Calculations on Ir(111) with W in a quarter of its top layer with r²SCAN+rVV10 (remark: the program warned about an electronic state; the added element's arrangement is assumed) yield a d-band center of surface-layer Ir relative to the Fermi level of -2.29 eV and a d-band center of surface-layer W relative to the Fermi level of -0.55 eV.

With transition-state theory on rev-vdW-DF2//r²SCAN+rVV10, we obtain for the etch step (*Si)2SiF2 + HF(g) → (*Si)SiF3 + *SiH (HF breaking the Si-Si back bond; once the site has reacted with 1 HF) on H-terminated Si(111) with one H per top-layer Si atom (surface area of 1.15 nm² per cell) (remark: r2SCAN+rVV10 missed its lab check on barriers) a log10 of the rate per empty site in s⁻¹ for gas-phase reactant at 1 Torr crossing the barrier at 25 °C of -12.8, a log10 of the rate per empty site in s⁻¹ for gas-phase reactant at 1 Torr crossing the barrier at 250 °C of -6.3, a log10 of the rate per empty site in s⁻¹ for gas-phase reactant at 1 Torr crossing the barrier at 600 °C of -2.7, a log10(k/s⁻¹) from the adsorbed state at 25 °C of -7.2 and a log10(k/s⁻¹) from the adsorbed state at 250 °C of 0.7.

Calculations on a neutral B atom interacting with a neutral Ar atom in vacuum (positive sign corresponds to δ+ on Ar, lowest electronic state obtained) with scalar-relativistic r²SCAN yield a dipole moment μ at an interatomic distance of 0.7 Å of -0.85 D, a dipole moment μ at an interatomic distance of 0.8 Å of 3.75 D, a dipole moment μ at an interatomic distance of 0.9 Å of 4.08 D, a dipole moment μ at an interatomic distance of 1 Å of 4.49 D, a dipole moment μ at an interatomic distance of 1.1 Å of 4.88 D and a dipole moment μ at an interatomic distance of 1.2 Å of 5.17 D.

With HSE06 on r²SCAN geometries, we obtain for a Zn atom (bonded to 4 O at 1.98 to 2.15 Å) in a-InGaZnO (In:Ga:Zn = 10:1:1) (defect-free quenched configuration #1) (remark: such values missed their lab check; a learned potential made the glass) a ⁶⁷Zn quadrupole coupling constant (C_Q) of 24.8 MHz.

Calculations on the Mn–Mn pair (neutral atoms, isolated) (lowest electronic state found, relative to the separated-atom limit) with scalar-relativistic CCSD(T) (remark: not checked against measurements; less sure, as one determinant describes the pair poorly) yield a V(r = 1.8 Å) of 3.625 eV, a V(r = 2 Å) of 2.675 eV and a V(r = 2.4 Å) of 1.209 eV.

With PW6B95-D3(BJ)//ωB97X-D3(BJ), we obtain for the homogeneous gas reaction in which Al(C2H5)3 and AlH3 swap ligands to yield AlH(C2H5)2 and AlH2(C2H5) (remark: not checked against measurements) an enthalpy of reaction at 298 K of -0.6 kJ/mol.

With RPBE, we obtain for a silicon self-interstitial in Rh2Si (Pnma) (remark: the same calculation in r2SCAN missed its lab check on diffusion in compounds) a migration barrier along the a axis of 0.69 eV, a diffusion activation energy Q along the a axis, defect formation plus migration, stoichiometric composition at 300 °C of 4.34 eV, a migration barrier along the a axis relative to the lowest metastable state on the path of 0.46 eV, a b-axis migration barrier of 0.36 eV, an activation energy Q for diffusion ∥ b, defect formation energy plus migration barrier, stoichiometric compound at 300 °C of 4.01 eV and a migration barrier along c of 0.96 eV.

With r²SCAN+rVV10//rev-vdW-DF2, we obtain for atomic I adsorbed on Si-terminated C49-TiSi2(021) (axes a < c < b) (remark: the same calculation in rev-vdW-DF2 missed its lab check) an E_ads (negative if bound) of -2.89 eV and a formation energy ΔEf with respect to gaseous HI and H2 of -1.79 eV.

Calculations on a vacancy of Mo in free-standing monolayer 2H-MoSe2 with HSE06 hybrid DFT (remark: such values missed their lab check) yield a (-/2-) level relative to the valence band maximum of 1.98 eV, a (-/2-) level's depth below the conduction band minimum of -0.01 eV and a position of the -1/-2 defect transition level relative to E_vac of -3.74 eV.

Calculations on C in-diffusion at Al/Sc-terminated Al3Sc(111) (carbon coverage 1.1 nm⁻², from the most favorable site on the surface to the most favorable one at most 2.15 Å beneath it) with rev-vdW-DF2 + harmonic transition-state theory (remark: not checked against measurements) yield a log₁₀[k(200 °C)/s⁻¹] of 5.7, a log₁₀[k(300 °C)/s⁻¹] of 6.9 and a log₁₀[k(400 °C)/s⁻¹] of 7.8.

With r²SCAN-D4//ωB97X-D3(BJ), we obtain for the gas-phase ion-pair formation e⁻ + SnMe(OH)2 → Sn(OH)2⁻ + CH3⁺ + e⁻ (remark: not checked against measurements) a thermochemical reaction threshold ΔE(0 K) of 10.29 eV.

Calculations on a 4-layer stack of InSe in AbbA BccB AbbA BccB stacking (planes listed from the bottom, A/B/C for anions, doped via symmetric top and back gates, Fermi-Dirac smearing of 300 K, atomic coordinates frozen) with DFT-LDA (remark: not checked against measurements) yield a fraction of the added charge held by layer 3 from the bottom with the stack doped to 1×10¹³ holes per cm² of 0.34, a fraction of the added charge held by layer 4 from the bottom with the stack doped to 1×10¹³ holes per cm² of 0.17, a fraction of the added charge held by layer 1 from the bottom with the stack doped to 0.3×10¹³ holes per cm² of 0.16, a fraction of the added charge held by layer 2 from the bottom with the stack doped to 0.3×10¹³ holes per cm² of 0.34, a fraction of the added charge held by layer 3 from the bottom with the stack doped to 0.3×10¹³ holes per cm² of 0.35 and a fraction of the added charge held by layer 4 from the bottom with the stack doped to 0.3×10¹³ holes per cm² of 0.16.

Calculations on H2S on Si0.5Ge0.5(100) where every dimer has OH on its Si atom and H on its Ge atom, these alternating sides along the row (molecular adsorption, coverage 0.82 nm⁻²) with RPBE-D3//r²SCAN+rVV10 (remark: not checked against measurements; one random arrangement of the alloy) yield an adsorption energy E_ads (negative = exothermic) of -0.41 eV.

Calculations on a substitutional chlorine dopant in C (Fd-3m) (RTA at 300 K, q = -1, S = 2/2, n_def = 1×10²⁰ cm⁻³, without phonon–carrier scattering) with r²SCAN + T-matrix and Boltzmann transport (remark: this method missed its lab check on dopants that give free carriers; leaves out scattering by the defect's spin or reorientation) yield a phonon frequency at 50% cumulative lattice thermal conductivity of 4.8 THz and a phonon mean free path Λ corresponding to a normalized cumulative thermal conductivity of 50% of 2000 nm.

With binary-encounter-Bethe (BEB) theory on Hartree-Fock orbitals with an ωB97M-V threshold, we obtain for gaseous RuCp(CO)2 (name: dicarbonyl(cyclopentadienyl)ruthenium) (remark: not checked against measurements; Hartree-Fock's electronic state may differ from DFT's) a kiz (Maxwellian, Te = 2 eV) of 7.7e-16 m³/s, a kiz (Maxwellian, Te = 3 eV) of 4.8e-15 m³/s, a kiz (Maxwellian, Te = 5 eV) of 2.7e-14 m³/s and a kiz (Maxwellian, Te = 10 eV) of 1.3e-13 m³/s.

Calculations on an O vacancy with two H inside, in amorphous InGaZnO (cation ratio In:Ga:Zn = 2:1:2) (site average) with HSE06 hybrid DFT (remark: a learned potential made the glass; not checked against measurements; a larger cell would probably lower r2SCAN's barrier at some sites) yield a lowest single-step barrier from two metal-bound H atoms to one metal-bound H and a hydroxyl in charge state 0 of 1.26 eV and a H2 formation barrier from two metal-bound H (lowest single hop, charge state 0) of 1.59 eV.

Calculations on the reaction Ga-O + H2O → Ga-OH + H-O of one molecule with one Ga-O bond in glassy Ga2O3 (bond selected as typical, Ga–O distance 1.84 Å, first shell of 4 O for the attacked Ga and 3 Ga for the leaving O, Ga–O–Ga angles involving the bond 114°, 114°) with r²SCAN+rVV10 (remark: this method missed its lab check on reaction energies; a learned potential made the glass; other bonds change too; the search is unsure in glasses with a metal; the attacked bond doesn't fully break) yield a ΔEr with respect to the isolated gas molecule and the empty glass host (exothermic if < 0) of -0.23 eV.

Calculations on a substitutional titanium dopant in Ta (Im-3m) with RPBE on r²SCAN geometries (remark: not checked against measurements) yield an impurity formation energy of Ti with μ_Ti = E_bulk(Ti) of 0.20 eV.

With a mean-field microkinetic model on optB88-vdW//rev-vdW-DF2 (worse than guessing on published processes), we obtain for thermal ALD of PtSi on Si-terminated PtSi(011) (axes b < a < c) from Pt(MeCp)(CH3)3, then SiCl4, then H2 (doses: 10 Pa for 2 s then 100 Pa for 10 s then 100 Pa for 10 s, with 5 s purges) (remark: this model missed its lab check; growth from the precursor alone may be false; the model has no sink for the precursor's carbon, so any that stays limits growth; saturation is unsure, as dense layers rebuild the surface; no growth of PtSi, with solid C favoured; that may be false, as this functional puts deposition too far uphill) a net Pt loading per cycle at T = 200 °C of 0.00 atoms/nm², a net Si loading per cycle at T = 200 °C of 0.00 atoms/nm², a net Pt loading per cycle at T = 300 °C of 0.00 atoms/nm² and a net Si loading per cycle at T = 300 °C of 0.00 atoms/nm².

Calculations on oxygen vacancy in amorphous indium–gallium–zinc oxide (In:Ga:Zn atomic ratio 2:3:1) (N = 174 atoms, sample 7, EF − E_CBM = 0, with respect to ½O2) with HSE06 (relaxed in HSE06) (remark: a learned potential made the glass; not checked against measurements; a lower path may be missing) yield an E_form,min + E_mig (long-range), charge +2 of 3.82 eV.

Calculations on the gas-phase dissociative ionization e⁻ + TaMe → Ta⁺ + CH3 + 2 e⁻ with ωB97M-V//ωB97X-D3(BJ) (remark: not checked against measurements; an atom's spin-orbit lowering may be too small) yield a thermochemical reaction threshold ΔE(0 K) of 10.18 eV.

With B2GP-PLYP-D3(BJ)//ωB97X-D3(BJ), we obtain for the gas-phase ion-pair formation e⁻ + BMe2(SMe) → BMe(SMe)⁺ + CH3⁻ + e⁻ (remark: not checked against measurements) a thermochemical reaction threshold ΔE(0 K) of 10.60 eV.

Calculations on a vacancy on the silicon sublattice adjacent to a chlorine atom occupying a carbon lattice site in 4H-SiC (P6_3mc) (4H polytype, charge 0, spin 1/2, on the hexagonal site of C and the quasi-cubic site of Si, about C1 symmetry, nucleus: Si with 4 C at 1.84 to 1.90 Å, 1.84 Å from the atom with the most spin, the lower in isotropic coupling's size of 2 such) with HSE06 hybrid DFT yield a N↑ − N↓ in the atom's Voronoi cell of 0.013 electrons, a spin-up minus spin-down s occupation in the atom's PAW sphere of -0.003 electrons, a l = 1 component of the spin population in the atom's PAW sphere of -0.007 electrons and a d contribution to the site's PAW-sphere spin magnetisation of 0.012 electrons.

Calculations on a Ga atom (with a share of the trapped electrons; neighbours O at 1.89, 1.92, 2.09 and 2.28 Å; nearest metal In at 3.01 Å; 1.72 Å from the defect) at an O vacancy (charge 0; the missing O was bonded to 2 In and 1 Ga; nearest metals Ga at 1.7 Å, In at 2.0 Å, In at 2.5 Å, Zn at 2.9 Å and In at 3.0 Å) in amorphous InGaZnO4 cooled from the melt at 270 K/ps with r2SCAN meta-GGA (remark: not checked against measurements; a learned potential made the glass; with the core hole its sign may differ) yield an initial-state gallium 1s core-electron binding energy minus its mean value in the film without defects of 0.49 eV and a change in the atom's initial-state Ga 1s binding energy on introducing the defect of 0.18 eV.